Formula  Symmetry  Functional  Electron effective mass [electron masses]
CaY2Te4  P2/m, no. 10  r2SCAN+rVV10  0.38